Calculated properties

Formula, System, Theory, Remark, "ε(+4/+3) − E_VBM, a-In2O3 [eV]", "ε(+4/+2) − E_VBM, a-In2O3 [eV]", "ε(+3/+1) − E_VBM, a-In2O3 [eV]"
Fe on In's site with added H near the interface of amorphous HfO2 on amorphous In2O3, 3.0 Å into the amorphous In2O3 from interface 1, DFT-HSE06, one site in one model; the glass itself may hold the carrier; includes a wider rearrangement of the stack; involves a charge at which the stack's own anions bond to each other; not checked against measurements, 1.19, 1.41, 1.41